Calculated properties

[harmonic transition-state theory on RPBE//rev-vdW-DF2] reaction SiH2I2* → SiHI2* + H* on Si-terminated PtSi(011) (axes b < a < c) precovered with 3.8 CH2CHCH2 per nm², surface cell area 1.58 nm² (remark: the barrier may be too high, as the path starts above the reactants' lowest state; the layer rearranges into a higher form than its reference, and a lower one may exist): base-10 logarithm of the per-site reverse rate constant in s⁻¹ at 300 °C and unit coverages = -3.5, log₁₀ of the reaction probability per gas-surface collision at 300 °C, without blocking by the layer = -19.1
[r2SCAN+rVV10 on r2SCAN geometries] La atom dissolved interstitially in amorphous GeO2, charge state 0, averaged over the lowest-energy site in each cell (remark: not checked against measurements; a learned potential made the glass; charge or spin leaves the guest in some cells): formation energy in the La-rich limit (bulk La reference) = -5.11 eV, solution energy (atomic La reference) = -9.32 eV
[PBEsol on r2SCAN geometries] fluorinated monoclinic HfO2(-111) at a coverage of 18.3 F nm⁻², one impact of a neutral 25 eV Kr atom, normal-incidence trajectory, lateral offset 1.14 Å from F (1.0 Å above top) and 1.30 Å from Hf (0.5 Å below top), T = 0 K (remark: not checked against measurements; one trajectory, not a mean; too near zero to tell its sign): residual energy change ΔE (relaxed slab and departed species at rest minus unperturbed slab and free projectile) = 0.02 eV
[a collision-limit estimate on CCSD(T)//PBE0-D3(BJ)] gas-phase reaction TiCl(OMe)3 → Ti(OMe)3 + Cl (remark: not checked against measurements): common logarithm of an upper bound on the high-pressure-limit rate constant in s⁻¹ at 200 °C = -28.2, common logarithm of an upper bound on the high-pressure-limit rate constant in s⁻¹ at 300 °C = -20.1, common logarithm of an upper bound on the high-pressure-limit rate constant in s⁻¹ at 400 °C = -14.5
[GGA-PBEsol] AlAs [F-43m, cubic], stretched along [100] with all other stress components relaxed to a constant 8 GPa hydrostatic pressure, stress and strain in excess of their hydrostatic values: σ_true at 15% tensile strain = 14.7 GPa, σ_true at 17.5% tensile strain = 17.7 GPa, σ_true at 20% tensile strain = 20.5 GPa
[RPBE//rev-vdW-DF2] CH3N(CH3)CH2CH2NCH3(ads) → CH3N(CH3)CH2CH2NCH2(ads) + H(ads) on Al-terminated Ni2Al3(10-11) (remark: the barrier may be too low, as DFT didn't follow the whole path): ETS − EIS, with the adsorbed reactant as initial state = 1.06 eV
[r2SCAN+rVV10 on rescaled r2SCAN geometries] Ta4N5 [I4/m], B trapped at a vacancy of N, the lowest of the inequivalent N sites, B next to 5 Ta, including the vacancy's formation, B taken from α-rhombohedral B, removed N referred to the pure element (remark: not checked against measurements): dissolution energy neglecting zero-point vibrations = 2.13 eV
[PBEsol molecular dynamics] clean W(100), one impact of a neutral 8 eV He atom, at normal incidence, lateral offsets 1.29 Å and 1.64 Å from two W atoms at the top, surface at 0 K (remark: not checked against measurements; the slab relaxed to another structure in this functional; one trajectory, not a mean): residual broken-bond count in the slab = 0.00
[RPBE] N diffusion along the coincidence interface of Mo(110) with bcc Ta(110), heterointerface cell of 9:8 surface cells at 19.5°, Ta lattice strained to fit by 1.1% and 1.1% (remark: the same calculation in r2SCAN missed its lab check; an idealized interface; metastable, as the host can rebuild around the defect; the defect probably lies lower away from the interface; an atom of the conductor has entered the other material): segregation energy relative to the most stable site in bulk Mo (negative = favourable) = -1.91 eV
[binary-encounter-Bethe (BEB) theory on G0W0 levels//ωB97X-D3(BJ)] gaseous Al(NH2), name: amidoaluminium (remark: this method missed its lab check): peak value of the total electron ionisation cross-section Q_ion = 6.68 Å²
[optB88-vdW//rev-vdW-DF2] SiH4/Mo3Si(110) (Si-terminated, Si precoverage 17.7 nm⁻²), surface cell area 1.35 nm² (remark: the same calculation in rev-vdW-DF2 missed its lab check on clean surfaces; the search may have missed a lower arrangement of the layer; it binds differently on the clean surface): shift in adsorption energy vs. the clean surface (positive if weaker) = 0.86 eV
[r²SCAN] V_O defect in the interface region of GeO2 on Ge(111), interface 1, depth 3.6 Å into a-GeO2, 2 germanium neighbors (remark: one site in one model; the same calculation in HSE06 missed its lab check): Hubbard U of the defect level, U_eff, with q = -1 as the middle charge state = -0.31 eV
[r²SCAN] Si2Zr [Cmcm, orthorhombic], C49, cell axes c < a < b, [010] tensile loading with transverse stresses relaxed to zero (remark: not checked against measurements): nominal tensile strain at the stress maximum = 20 %
[rev-vdW-DF2 on r2SCAN+rVV10 geometries] amorphous MgSiO3, one Ar atom, at one cell's bottleneck, in a ring of 5 Mg, 2 Si and 7 O atoms, centred 1.27 Å from the nearest atom of the undisturbed glass, closest contact Ar to O 2.48 Å (remark: not checked against measurements; a learned potential made the glass; bonds of the glass change): activation energy for permeation, from the gas phase to the top of the easiest path through the glass = 2.90 eV, overall diffusion barrier along the optimal minimum-energy path (MEP) through the glass, referenced to the lowest-energy site = 2.84 eV
[r2SCAN+rVV10] ferroelectric orthorhombic (Pca2_1) Hf0.5Zr0.5O2(111) sandwiched between short-circuited Pt(111) electrodes, 6 cation planes thick, ordered alloy, fcc Pt strained to fit the film, abrupt single-domain model, polarization counted from cubic fluorite, with W in place of all the outermost cations and 1 O added for each outermost cation at its top interface, polarized away from the top interface (remark: the same calculation in HSE06 missed its lab check; an electrode reconstructed; sensitive to spin; the film became distorted at an interface): electron Schottky barrier height with polarization pointing away from the interface = 2.21 eV, conduction-band offset from the electrode Fermi level (P toward the interface) = 2.36 eV, hole barrier height for polarization directed away from the interface = 2.36 eV, Schottky barrier for holes ΦBp (P toward the contact) = 2.22 eV
[PBEsol on rescaled r2SCAN geometries] one additional C atom incorporated in an amorphous Ta50Si20N30 matrix, mean across simulation boxes, uncorrected for zero-point motion (remark: not checked against measurements; a cell of the glass isn't fully settled; the settled glass's own saddles weren't calculated, which makes the barrier unsure; a most stable site has a host atom moved to another place, and a lower one may have been missed; for H in metallic glasses such barriers are mostly above the measured ones; a learned potential made the glass): activation energy of the diffusion coefficient = 2.60 eV